With DFT-r2SCAN, we obtain for RuAl in Pm-3m, no. 221 (stretched along [111] with all other stress components relaxed to a constant 2 GPa hydrostatic tension, stress and strain in excess of their hydrostatic values) (remark: run without spin, though a magnetic state lies lower at the highest stress) a true axial stress σ<sub>t</sub> under 1% tensile strain of 3.10 GPa, a true axial stress σ<sub>t</sub> under 2.5% tensile strain of 7.19 GPa, a true axial stress σ<sub>t</sub> under 5% tensile strain of 12.8 GPa, a true axial stress σ<sub>t</sub> under 7.5% tensile strain of 17.1 GPa, a true axial stress σ<sub>t</sub> under 10% tensile strain of 20.2 GPa and a true axial stress σ<sub>t</sub> under 12.5% tensile strain of 22.2 GPa.

Calculations on the gas-phase dissociative electron attachment e⁻ + B(NHMe)3 → B(NHMe)2 + NHMe⁻ with PBE0-D3(BJ)//ωB97X-D3(BJ) (remark: not checked against measurements) yield a 0 K thermochemical threshold energy of 4.60 eV.

With rev-vdW-DF2, we obtain for breakdown of CHCCH already adsorbed on molybdenum (321) into CHC* and CH* (remark: this method missed its lab check) an activation barrier relative to the adsorbed reactant of 0.70 eV.

Calculations on LaOs<sub>2</sub>Si<sub>2</sub> in I4/mmm, no. 139 with DFT-HSE06 (remark: not checked against measurements) yield an areal ballistic conductance for transport normal to the (001) plane of 0.617 ×10¹⁵ S/m², an areal ballistic conductance for transport normal to the (100) plane of 0.352 ×10¹⁵ S/m², an areal ballistic conductance for transport normal to the (110) plane of 0.357 ×10¹⁵ S/m², an areal ballistic conductance for transport normal to the (101) plane of 0.404 ×10¹⁵ S/m², an areal ballistic conductance for transport normal to the (111) plane of 0.367 ×10¹⁵ S/m² and an average Sharvin conductance per unit area over all plane orientations of 0.448 ×10¹⁵ S/m².

With DFT-r2SCAN, we obtain for a Zn atom (bonded to 4 O; 3.35 Å from the defect) at interstitial H (charge -1; as a hydroxyl; nearest metals Zn at 2.5 Å, Ga at 2.6 Å, Zn at 2.6 Å, Ga at 2.8 Å and In at 2.8 Å) in amorphous InGaZnO4 (cooled at 270 K/ps) (remark: not checked against measurements; a learned potential made the glass; it may ionize in a larger cell; metals trap two of the electrons, and in HSE06 such forms are almost never as stable as charge +1; without the cell's charged background, about 0.2 eV higher per unit of positive charge; with the core hole its sign may differ) a Zn 1s XPS binding energy shift (initial-state approximation) referenced to the mean of all Zn sites in the defect-free film of -0.23 eV and a ΔE<sub>B</sub>(Zn 1s, initial state) with respect to the same site in the defect-free cell of 0.20 eV.

With DFT-r2SCAN, we obtain for sulfur substituting for copper (S<sub>Cu</sub>) in C16 CuAl<sub>2</sub> (remark: not checked against measurements) a minimum principal component of the elastic dipole tensor (positive = expansive) of 3.7 eV, a middle principal value of the elastic dipole tensor P<sub>ij</sub> (positive = expands the crystal) of 7.5 eV and a highest principal component of the elastic dipole tensor, P<sub>max</sub> (positive for expansion of the host) of 9.2 eV.

With PBEsol ΔSCF on r2SCAN+rVV10 geometries, we obtain for a Br atom (in Br3Hf; bonded to Hf; one of 3 alike) of the adsorbed product of the step Si-H* + HfBr4 → Si-HfBr3* + HBr on 2×1-reconstructed Si(100) slab with both atoms of every dimer singly H-terminated (coverage 0.85 × 10¹⁴ cm⁻²) (remark: its lab check passed, but had no case like this; the product may have lower forms) a Br 3d5/2 BE (vs. E<sub>vac</sub> of the adsorbate-free surface, one-point calibration to experiment) of 74.63 eV.

Calculations on a Cl atom (in Cl2MoO; bonded to Mo; accepting an H bond from O) of the adsorbed product of the step O-MoOCl3* + H → O-MoOCl2* + HCl (earlier: MoOCl4 binds at O-H and loses Cl as HCl) on SiO<sub>2</sub>(101) (α-cristobalite, single SiOH: 4.9 nm⁻²) (coverage 0.61 × 10¹⁴ cm⁻²) with PBEsol ΔSCF on r2SCAN+rVV10 geometries (remark: its lab check passed, but had no case like this; the product may have lower forms) yield a Cl 2p3/2 BE (vs. E<sub>vac</sub> of the adsorbate-free surface, one-point calibration to experiment) of 204.69 eV.

Calculations on an unsupported (111) nanosheet comprising 5 cationic layers of orthorhombic Pca21-HfO<sub>2</sub> (polarization along c, fluorine substituted for oxygen 2:1 on both surfaces, 2 O replaced per surface per 45 Å² cell) with r2SCAN+rVV10 (remark: not checked against measurements; it may have no barrier to the lower form; only metastable) yield a layer-averaged bond length for cation layer 1 (layer 1 at the positive polar face) of 2.088 angstrom, a layer-averaged bond length for cation layer 2 (layer 1 at the positive polar face) of 2.119 angstrom, a layer-averaged bond length for cation layer 3 (layer 1 at the positive polar face) of 2.121 angstrom, a layer-averaged bond length for cation layer 4 (layer 1 at the positive polar face) of 2.120 angstrom and a layer-averaged bond length for cation layer 5 (layer 1 at the positive polar face) of 2.087 angstrom.

Calculations on an antipolar Pbca Hf<sub>0.5</sub>Zr<sub>0.5</sub>O<sub>2</sub> (211) slab in vacuum (3 cation layers) (hkl relative to a 10.0 Å × 5.2 Å × 5.1 Å cell, alternating Hf and Zr cation planes, unpassivated) with r2SCAN+rVV10 (remark: not checked against measurements) yield a cation layer 1 effective coordination number (layers numbered from the surface, mean of top and bottom) of 5.7 and a cation layer 2 effective coordination number (layers numbered from the surface, mean of top and bottom) of 6.8.

With B2GP-PLYP-D3(BJ)//ωB97X-D3(BJ), we obtain for the gas-phase dissociation GaMe2(OSiH3) → GaMe2 + SiH3O (remark: not checked against measurements) a BDE(0 K) of 5.02 eV.

With r2SCAN+rVV10, we obtain for tetragonal (P42/nmc) Hf0.5Zr0.5O2 with Gd on 6.25% of the cation sites and Ta on 6.25% of the cation sites (stress-free, one quasi-random Hf14Zr14Gd2Ta2O64 cell) a cell volume normalized per cation site of 33.64 Å^3.